Simulation summary

| Crystal | Space group | System | Theory | Result |
|---|---|---|---|---|
| cubic Co$_7$Pt | Fm-3m | +3% (001) biaxial strain | r²SCAN | calculated band gap 0.00 eV |
| YSc4InN6 | P3m1 | - | evGW0@r2SCAN | calculated minimum direct band gap 2.230 eV |
| tetragonal Sr$_4$Ir$_4$Ga$_2$SiGe | I4mm | - | r²SCAN | N(E) within ~0.4 eV of E$_F$ 0.456 states/eV per atom |
| rhombohedral In$_2$BiSe | R-3m | - | MACE-MPA-0 (machine-learned potential) | elastic stiffness constant C$_{44}$ 23.54 GPa; VRH Poisson's ratio 0.379; polycrystalline P-wave velocity 2.624 km s⁻¹; aggregate shear-wave velocity V$_S$ 1.158 km s⁻¹; Debye temperature derived from elastic moduli 127.4 K |